Computed values

## HfTiSi2, (100)-cut slab, about 7 Å thick (on the ordered crystal's own axes)
r²SCAN+rVV10 results
electronic density of states near the Fermi level (within about 0.2 eV): 0.527 states/eV per atom

## SnGeSi6 (P-42m, tetragonal), Bi_Sn, 1 in 4
DFT-PBEsol results
lattice parameter a: 5.591 Å
lattice parameter c: 5.628 Å
average distance from the dopant site to its 4 nearest neighbors: 2.642 Å
relative variation of the volume per atom: 0.346 %

## PdNiSi2 (Pmm2, orthorhombic), (110) face, 6.8 Å film
DFT-r2SCAN results
surface energy per unit area: 0.9 J/m2

## InGa2AlP4 (Cm, monoclinic)
mBJ results
theoretical max. energy gap near E_F: 2.044 eV
theoretical HOMO-LUMO gap: 2.044 eV

## SnSi2Ge3 (P3m1, trigonal)
PET-OMat-S (machine-learned potential) results
bulk elastic modulus: 59 GPa

## wurtzite cadmium sulfide (P63mc, hexagonal), (10-10) face, 7.1 Å film
HSE06@PBE results
theoretical minimum vertical band gap: 2.486 eV
experimental value: bulk CdS (greenockite, P63mc): band gap 2.4 eV

## BaCo2As2 (I4/mmm, tetragonal), (101) face, 3.7 Å film
DFT-PBEsol results
average nearest-neighbor distance: 2.472 Å
extent of the slab's atomic coordinates along the surface normal: 2.734 Å
minimum atomic pair distance r_min: 2.260 Å

## ScGe2SbSe5 (P3m1, trigonal)
rev-vdW-DF2 results
lattice parameter a: 3.961 Å
lattice parameter c: 15.98 Å
calculated density: 5.405 g cm⁻³
average nearest-neighbor distance: 2.744 Å
mean spacing of neighbouring layers: 15.98 Å

## Ga4As3N (P-43m, cubic), neutral As_Ga, 32-atom cell
AM05 results
remark: doubtful
electronic density of states near the Fermi level (within about 0.4 eV): 0.067 states/eV per atom

## Na2BiSbO4 (C2, monoclinic)
MACE-MPA-0 (machine-learned potential) results
mean atomic volume: 16 Å3/atom

## MgZn2SeTe2 (Imm2), (010) surface, 6.4 Å film
DFT-PBE results
CBM depth below vacuum: 3.7 eV

## YLuO3 (P3m1, trigonal), (11-20) face, 5.5 Å film
DFT-r2SCAN results
ionization potential: 4.0 eV

## TaNbCo6 (P4/mmm, tetragonal)
DFT-r2SCAN results
electronic density of states near the Fermi level (within about 0.4 eV): 0.830 states/eV per atom

## W2Mo2Se3Te5 (P3m1, trigonal), As_Te (site 4 of 5), 6.67% As
DFT (LDA) results
remark: doubtful
cell spin magnetic moment: 0.000 Bohr magnetons
highest spin magnetic moment among all atomic sites: 0.000 Bohr magnetons

## Pt3Ni5Si4 (P3m1, trigonal)
DFT-PBEsol results
ΔH_f: -0.6 eV atom⁻¹

## HfO2 (hafnium oxide) (P-3m1, trigonal)
HSE06@PBE results
theoretical band-gap energy: 6.3 eV
experimental value: HfO2 (monoclinic, P21/c): band gap 5.8 eV